First-principles data

HSE06 gives VTiLa2O6 in P2_1/c, monoclinic a theoretical band gap E_g of 1.73 eV. r2SCAN predicts that HgCu2SiSe3S in Cm, monoclinic has an electron effective mass m_e* along the b direction of 0.10 m_e, an electron effective mass at 10° from the normal to the bc plane of 0.11 m_e and a m_e* (10° from [001]) of 0.14 m_e.